{"formula": "Al3RhTi4", "sg": "P1", "xc": "hybrid DFT (HSE06)", "V/N [Å^3/atom]": 15.8}
{"formula": "CuRhHf4(1 1 0)", "sg": "P4/mmm", "case": "9.0 Å film", "xc": "DFT-PBEsol", "surface energy [J/m2]": 2.01}
{"formula": "Al3Cu2PtCo2", "sg": "Pmm2", "xc": "DFT (LDA)", "average DOS within approximately ±0.4 eV of the Fermi level [states/eV per atom]": 0.495}
{"formula": "Ga2InP2Sb(0 1 0)", "sg": "Cm", "case": "8.2 Å film", "xc": "DFT-PBEsol", "valence band maximum below the vacuum level [eV]": 5.09}
{"formula": "K2RbCsCl4", "sg": "P2/m", "case": "neutral missing Cs atom, 32-atom cell", "xc": "DD-RSH-CAM", "total magnetic moment per cell [μ_B]": 1, "largest single-site spin moment (m_max) [μ_B]": 0.243}
{"formula": "LaAl3O6", "sg": "C2/c", "case": "Y substituting for La, 1 in 4", "xc": "DFT-PBEsol", "energy of substitution [eV]": 0.02}
{"formula": "Ga3Zn4Ba2Si", "sg": "P-4m2", "case": "neutral missing Ga atom (5-fold site), 30-atom cell, from the pure elements", "xc": "DFT (r2SCAN)", "defect formation energy [eV]": 1.45}
{"formula": "In2Pd5Ge", "sg": "Pbam", "case": "Zn at the In position, 1 in 8", "xc": "DFT (r2SCAN)", "average DOS within approximately ±0.4 eV of the Fermi level [states/eV per atom]": 0.353}
{"formula": "Al12W2NbTi", "sg": "Pmmm", "case": "neutral Nb on the W site, 32-atom cell", "xc": "DFT (r2SCAN)", "average DOS within approximately ±0.4 eV of the Fermi level [states/eV per atom]": 0.227}
{"formula": "Co4CaSrN4", "sg": "I422", "xc": "r²SCAN+rVV10", "formation energy from the elements [eV/atom]": -0.35}
{"formula": "In2Na2AsP", "sg": "P-1", "xc": "DFT (r2SCAN)", "remark": "doubtful", "m_e* [m_0]": 0.15}
{"formula": "Tl2CaBr4", "sg": "C2/m", "xc": "SevenNet-0 (machine-learned potential)", "V/N [Å^3/atom]": 36.6}